Simulation summary

According to r2SCAN+rVV10, Ba4Sb2F (I4/mmm) has an average QTAIM atomic volume of Ba of 31.0 Å^3, an average QTAIM atomic volume of Sb of 58.3 Å^3 and an average QTAIM atomic volume of F of 14.6 Å^3.